| Crystal | Symmetry | System | Theory | Remark | Result | experimental value |
|---|---|---|---|---|---|---|
| monoclinic zinc orthoarsenate | P2_1/c | - | r2SCAN | - | computed least direct gap 3.16 eV | - |
| trigonal LiSnIO6 | P312 | - | r2SCAN+rVV10 | - | net moment 0.0 μB/atom | - |
| orthorhombic AgCu2I3 | Imm2 | H_i center | the study of a defect in HSE06 (on r2SCAN+rVV10's structures) | - | defect's donor level by HSE06, below the conduction-band bottom 2.01 eV; defect's acceptor level by HSE06, above the valence-band top 0.88 eV; defect's deepest level by HSE06, from the nearer band edge 0.88 eV | - |
| TiNiGe | Pnma | compare: structure | PBEsol | - | volume in PBEsol 13.49 Å³ per atom; formation energy in PBEsol -0.747 eV per atom | - |
| Sn–V_O–Y complex (threefold O site) in ZrO2 at Δμ(O) = −3 eV | - | - | HSE06 | - | depth of the first electron 1.69 eV; relaxation energy of the first electron 1.63 eV; optical depth of the first electron 3.32 eV; binding energy 1.13 eV | - |
| trigonal Ba2H3(BH4) | P3m1 | - | r2SCAN+U, at the ground state's structure | - | estimated depth of Eu²⁺'s 5d level below the conduction band 0.24 eV | - |
| Si: the Si(001) surface with 2 Ge and 3 H added, structure 1ad580 | - | - | r2SCAN | - | energy from the start -0.15 eV | - |
| hexagonal LiPt | P-6m2 | - | PBE | - | net moment 0.0 μB/atom | - |
| rhombohedral magnesium sulfite(0001) slab | R-3 | - | HSE06, with the vacuum from r2SCAN+rVV10 | - | ionisation energy by HSE06 7.07 eV; electron affinity by HSE06 at the most stable face 0.91 eV | - |
| tetragonal Sr3AlO4F | I4/mcm | - | r2SCAN+rVV10 | - | density 4.93 g/cm³; energy above competing phases -43 meV/atom; cohesive energy 5.85 eV/atom | - |
| M'-type dysprosium tantalate | - | - | r2SCAN | 4f moments left out | net moment 0.0 μB/atom | - |
| monoclinic palladium diphosphide(100) slab | C2/c | - | RPBE | - | adsorption energy of H by RPBE -0.75 eV; adsorption energy of S by RPBE 0.03 eV; adsorption energy of H less that of S by RPBE -0.78 eV | - |
| lanarkite-type Pb2O(SeO4) | - | - | HSE06 | - | computed band gap 3.6 eV | - |
| tetragonal RaCuN | P4_2/mmc | - | r2SCAN+rVV10 | - | net moment 0.0 μB/atom | - |
| cubic Ca2IrIn(100) slab | Fm-3m | another cut | PBE | - | surface energy 0.9 J/m2 | - |
| Pr4O4S3 | Amm2 | - | HSE06 | - | volume 19 Å³/atom | - |
| tetragonal LiTe2O4Cl | P4/mmm | - | r2SCAN+rVV10 | - | density 5.37 g/cm³; energy above competing phases 83 meV/atom; cohesive energy 3.71 eV/atom | - |
| orthorhombic BaY2NiO5 | Immm | - | r2SCAN+U | - | density 6.11 g/cm³; energy above competing phases 0 meV/atom | - |
| orthorhombic ScNiAs | Pnma | - | r2SCAN | - | energy of formation -1.1 eV/atom | - |
| cubic thorium nitride fluoride | F-43m | - | r2SCAN | - | net moment 0.0 μB/atom | - |
| BaAcGaO4 | I4mm | - | r2SCAN, harmonic | - | lowest optical phonon at Γ (negative if imaginary) by r2SCAN 88 cm⁻¹; highest phonon at Γ without the LO shift by r2SCAN 547 cm⁻¹; lowest phonon among the waves that double the cell (negative if imaginary) by r2SCAN 54 cm⁻¹; most imaginary phonon (negative, or 0 if there is none) by r2SCAN 0 cm⁻¹; top of the phonon spectrum by r2SCAN 660 cm⁻¹; mean phonon frequency by r2SCAN 266 cm⁻¹ | - |
| Cl–Si(NH)–O–Si–NH2 surface dimer (ε = +2%) | - | - | PBE | - | strain and crowding energy 0.60 eV per dimer | - |
| trigonal Cd2SF2 | P-3m1 | - | r2SCAN+rVV10 | - | energy of formation -1.8 eV/atom | - |
| Cr³⁺-doped K2NaAlF6 | - | - | Our DFT code and PySCF (periodic CASCI) | - | ²E level 1.958 eV; ⁴T2 absorption 1.910 eV; emission energy 1.541 eV | - |
| Zr6Nb2C7 | Fm-3m | - | r2SCAN | - | density 6.80 g/cm³; energy above competing phases 70 meV/atom; cohesive energy 7.54 eV/atom; states at Fermi level 0.37 per eV per atom | - |
| Ti–V_O–Sr complex (threefold O site) in HfO2 at Δμ(O) = −4.5 eV | - | - | HSE06 | Fermi level 2 eV below the conduction edge | formation energy 2.20 eV | - |
| trigonal Ba2RhPt | P-3m1 | - | r2SCAN | - | volume 30 Å³/atom | - |
| cubic ReO3 | Pm-3m | (211) surface | r2SCAN | - | work function 5.8 eV | ReO3 (Pm-3m): work function 6.75 eV (film, polycrystalline) |
| zinc-doped InP with a dopant concentration of 5×10¹³ cm⁻³ under an applied strain of +0.6% | - | - | VASP (r2SCAN) | - | binding energy 38.0 meV; rms radius 2.64 nm; freeze-out temperature 52.1 K | - |
| cubic CrMn | Pm-3m | - | r2SCAN+rVV10 | - | volume 14 Å³/atom | - |
| hexagonal PtAl3 | P6_3/mmc | - | r2SCAN | - | volume 16 Å³/atom | - |
| ZnSnCl6 | P312 | - | TASK | - | computed excess of the least direct gap over the band gap in TASK 0.00 eV | - |